the gas-phase dissociative ionization e⁻ + Cu(acac)(NMe3) → Cu(acac) + NMe3⁺ + 2 e⁻, acac: acetylacetonato by ωB97M-V//ωB97X-D3(BJ) (remark: not checked against measurements) -> thermochemical threshold energy at 0 K 8.99 eV
gallium mononitride, Mn-vacancy pair (MnGa–VGa), charge -2, spin 3/2, about Cs symmetry, nucleus: Mn with 4 N at 1.72 to 1.99 Å, part of the defect and with the most spin by PBEsol on HSE06 geometries (remark: may be spin-contaminated) -> net spin on the atom (in its Voronoi cell) 2.748 electrons
α-cristobalite SiO2(101) surface with 4.9 single silanol groups per nm², band of the O-H stretch of weakly hydrogen-bonded OH bonded to Si (the higher in wavenumber of 2 such; one mode per cell) at the reacting site before the step O-HfBr3* + H → O-HfBr2* + HBr (earlier: HfBr4 binds at O-H and loses Br as HBr), supercell cross-section 1.6 nm² by DFT (PBEsol) -> mean length of the stretching bonds 0.981 Å
bare β-Ga2O3(010), reaction NH3 → NH2* + H* (dissociative adsorption), 1.37 nm² cell by ωB97M-V//r²SCAN+rVV10 (remark: not checked against measurements) -> adsorption energy before reaction (negative if bound) -1.96 eV, reaction energy (from the separated reactants to the product) -2.58 eV, reaction energy (from the separated reactants to the product, at the best site found) -2.90 eV
(001) face of silicon (2×1 structure, rest of the surface covered with H), band of the antisymmetric deformation of GeH3 bonded to Ge (2 modes per cell) at the reacting site after the step Ge2H6(g) → Ge2H5* + H* (at the two atoms of one dimer (bare Ge and bare Ge)), supercell cross-section 2.4 nm² by rev-vdW-DF2 (remark: not checked against measurements; the product may have lower forms) -> infrared intensity (per cell, field normal to the surface) 13 km/mol
moly disilicide (I4/mmm), Ga in an interstitial position (Ga_i) by RPBE on r²SCAN geometries (remark: not checked against measurements; may not be converged with the cell's size; it pushes an atom of Si off its site) -> solution energy (against bulk Ga) 5.33 eV
substitutional Ag on the Al site at the Σ3 (111)[1-10] symmetric tilt grain boundary of CsCl-type NiAl, A = 0.57 nm² per solute by r2SCAN meta-GGA (remark: not checked against measurements; the fracture surfaces are metastable) -> Rice-Wang change in the work of separation per solute atom (negative if embrittling) (solute at its most stable site on either fracture surface) -0.62 eV, change in the work of separation per area (solute at its most stable site on either fracture surface) -0.17 J/m², free-surface segregation energy from a substitutional site in bulk NiAl (negative if bound) (solute at its most stable site on either fracture surface) -1.01 eV
amorphous GaZnO_x (Ga/Zn = 1/1), O atom (neighbours Ga at 1.82 Å (which has 3 O), Ga at 1.89 Å (4 O), Zn at 1.93 Å (3 O); 2.92 Å from the defect) at an O vacancy (charge +2; the missing O was bonded to 2 Ga and 2 Zn; nearest metals Ga at 2.5 Å, Zn at 2.6 Å, Zn at 3.0 Å, Ga at 3.1 Å and Zn at 3.1 Å), 1 eV broadening, energies calibrated against the measured ZnO peak by r²SCAN with half a core hole (remark: not checked against measurements; a learned potential made the glass) -> peak cross-section of the O K-edge absorption (1st of 2 peaks) 1.19 Mb, peak cross-section of the O K-edge absorption (2nd of 2 peaks) 0.97 Mb